When Ti<sub>2</sub>Se<sub>3</sub> (R-3c, rhombohedral) is calculated with PET-OMat-S (machine-learned potential) (remark: without LO-TO splitting), the highest-frequency Γ mode without LO–TO splitting is 318 1/cm.
When Ti<sub>4</sub>GaPb (P-6m2, hexagonal) is calculated with PET-MAD-S 1.6 (machine-learned potential), the G<sub>VRH</sub> is 50.51 GPa, the Hill-averaged Young's modulus is 131.1 GPa, the C<sub>11</sub> is 189.5 GPa, the C<sub>12</sub> is 106.4 GPa, the C<sub>13</sub> is 42.36 GPa and the C<sub>33</sub> is 211.9 GPa.
We ran MACE-MPA-0 (machine-learned potential) on Nb<sub>6</sub>CN<sub>2</sub> (P-31m, trigonal) and found that its G<sub>VRH</sub> is 74.98 GPa, its Hill-averaged Young's modulus is 204.8 GPa, its C<sub>11</sub> is 362.2 GPa, its C<sub>12</sub> is 189.5 GPa, its C<sub>13</sub> is 208.9 GPa and its C<sub>33</sub> is 345.7 GPa.
When IBr<sub>3</sub>Cl<sub>4</sub> (Pm, monoclinic) is calculated with rVV10 (remark: doubtful), the m<sub>e</sub>* is 2.12 m0.
When LiAg<sub>3</sub>ZrSe<sub>4</sub> (P-43m, cubic) is calculated with LDA+U (remark: without LO-TO splitting), the highest-frequency Γ mode without LO–TO splitting is 268 1/cm.
We ran r2SCAN meta-GGA on vacancy-ordered double perovskite Cs<sub>2</sub>SnBr<sub>6</sub> and found that its atomic volume is 36.8 A^3/atom.
We ran r²SCAN+rVV10 on ZrPt<sub>3</sub>S<sub>8</sub> (P-3m1, trigonal) and found that its crystal density is 6.589 g/cm^3, its mean nearest-neighbour distance is 2.432 Å, its a-axis length is 3.577 Å, its c-axis lattice parameter is 21.22 Å and its average Zr-site bond length (6 nearest neighbors) is 2.546 Å.
We ran r2SCAN meta-GGA on MgCdHgSe3 (P-4m2) (remark: without LO-TO splitting) and found that its highest-frequency Γ mode without LO–TO splitting is 309 1/cm.
When Sc2GaAlN4 (P2/m) (+1% uniaxial strain along [100]) is calculated with PET-OMat-S (machine-learned potential), the atomic volume is 10.4 A^3/atom.
We ran r2SCAN meta-GGA on NiGaGe (P4/nmm, tetragonal) and found that its density of electronic states g(E) within roughly 0.2 eV on either side of the Fermi level is 0.348 states/eV per atom, its intraband plasma frequency ω<sub>p</sub> (isotropic average) is 5.595 eV, its Drude ħω_p (ab-plane component) is 6.077 eV, its ω<sub>p</sub> ∥ c is 4.481 eV, its direction-averaged ρλ is 11.60 10⁻¹⁶ Ω m² and its basal-plane ρλ is 10.06 10⁻¹⁶ Ω m².
When ZrNiCuZn (F-43m, cubic) is calculated with GGA-PBEsol, the C<sub>44</sub> is 39.12 GPa, the intraband plasma frequency ω<sub>p</sub> (isotropic average) is 4.334 eV, the direction-averaged ρλ is 9.936 10⁻¹⁶ Ω m², the Hill-averaged Poisson ratio is 0.396, the polycrystalline longitudinal elastic wave velocity v<sub>l</sub> is 4.864 km/s and the v<sub>t</sub> (polycrystal) is 2.019 km/s.
When HgZn<sub>3</sub>Se<sub>2</sub>Te<sub>2</sub> (P3m1, trigonal) is calculated with Stillinger-Weber (force field) (remark: without LO-TO splitting), the highest-frequency Γ mode without LO–TO splitting is 316 1/cm.
We ran r2SCAN meta-GGA on GaAl3PSb3 (Pm) and found that its v<sub>t</sub> (polycrystal) is 2.951 km/s and its Debye temperature from elastic wave velocities is 325.7 K.
When Y<sub>2</sub>C<sub>3</sub>N<sub>6</sub> (C2/m, monoclinic) (-4.5% equibiaxial strain in (001)) is calculated with r2SCAN meta-GGA, the energy relative to the unstrained structure is 30.61 meV per atom and the average in-plane stress (tensile positive) is -9.197 GPa.
We ran r²SCAN-L on LiAuP2 (C2/m) and found that its ΔE<sub>f</sub> is -0.37 eV per atom.
When NaPtPS<sub>2</sub>O<sub>2</sub> (Ima2, orthorhombic) is calculated with r2SCAN meta-GGA (remark: doubtful), the orientationally averaged effective hole mass (harmonic average) is 2.776 m0.
When LaAu2Zn2 (I4/mmm) (+0.5% uniaxial strain along [001]) is calculated with MACE-MPA-0 (machine-learned potential) (remark: without LO-TO splitting), the highest-frequency Γ mode without LO–TO splitting is 141 1/cm.
We ran HSE06 hybrid DFT on CoPdSn<sub>2</sub> (P-3m1, trigonal) and found that its atomic volume is 18.1 A^3/atom.
We ran HSE06 hybrid DFT on BaPbF6 (R-3) (+6.75% shear strain between [1-100] and [0001]) and found that its calculated direct gap E<sub>g</sub>,dir is 5.481 eV.
When Al<sub>3</sub>AsSb<sub>2</sub> (I-4m2, tetragonal) (-1.5% [001] uniaxial strain) is calculated with r2SCAN meta-GGA, the mean strain normal to the load axis is 0.491 %.
We ran GGA-PBEsol on TiGeTe (P4/nmm, tetragonal) and found that its crystal density is 7.316 g/cm^3, its mean nearest-neighbour distance is 2.738 Å, its a-axis length is 3.731 Å, its c-axis lattice parameter is 8.090 Å and its average Ti-site bond length (9 nearest neighbors) is 2.816 Å.
When Ga<sub>3</sub>B<sub>4</sub>P<sub>7</sub> (I-4m2, tetragonal) is calculated with r2SCAN meta-GGA, the a-axis length is 3.445 Å, the c-axis lattice parameter is 35.49 Å, the crystal density is 3.700 g/cm^3, the mean nearest-neighbour distance is 2.091 Å, the d<sub>min</sub>(B–first shell) is 2.036 Å and the distance from B to its farthest first-shell neighbor is 2.045 Å.
We ran HSE06 hybrid DFT on HgZn<sub>5</sub>S<sub>4</sub>Te<sub>2</sub> (R3, rhombohedral) (remark: without LO-TO splitting) and found that its highest-frequency Γ mode without LO–TO splitting is 308 1/cm.
When MnCo2Al (Fm-3m) is calculated with r²SCAN+rVV10, the density of electronic states g(E) within roughly 0.2 eV on either side of the Fermi level is 0.551 states/eV per atom, the mean carrier speed at the Fermi energy is 1.892 10⁵ m/s, the spin polarisation of the electronic states near the Fermi level is 35.45 % and the largest single-site spin moment (m<sub>max</sub>) is 2.894 Bohr magnetons.
When Ba3Bi2 (P-3m1) is calculated with HSE06 hybrid DFT, the calculated direct gap E<sub>g</sub>,dir is 0.797 eV.
When omega-phase Ti (-1.5% [0001] uniaxial strain) is calculated with HSE06 hybrid DFT, the softest optical mode frequency at q = 0 (negative if unstable) is 112.2 1/cm.
We ran r2SCAN meta-GGA on HfSnO<sub>4</sub> (I-4m2, tetragonal) (+1.6% equibiaxial strain in (110)) and found that its perpendicular strain ε<sub>⊥</sub> along the (110) normal is -1.956 %.
When Au2AlAsS4 (P1) is calculated with MACE-MPA-0+D3(BJ) (machine-learned potential), the G<sub>VRH</sub> is 9.83 GPa, the Hill-averaged Young's modulus is 25.94 GPa, the highest Γ-point phonon frequency of the simulation cell is 452.5 1/cm, the Hill-averaged Poisson ratio is 0.319, the polycrystalline longitudinal elastic wave velocity v<sub>l</sub> is 2.528 km/s and the v<sub>t</sub> (polycrystal) is 1.303 km/s.
When BaAgSn (Imm2) is calculated with r2SCAN meta-GGA, the ΔE<sub>f</sub> is -0.58 eV per atom.
We ran r²SCAN+SOC on HfNbCN (I4<sub>1</sub>md, tetragonal) and found that its density of electronic states g(E) within roughly 0.2 eV on either side of the Fermi level is 0.280 states/eV per atom.
When SrTiV2O8 (P-3m1) is calculated with HSE06 hybrid DFT, the ΔE<sub>f</sub> is -2.83 eV per atom.
When RuPt<sub>2</sub>Au (P4/mmm, tetragonal) is calculated with r2SCAN meta-GGA, the calculated E<sub>gap</sub> is 0.00 eV.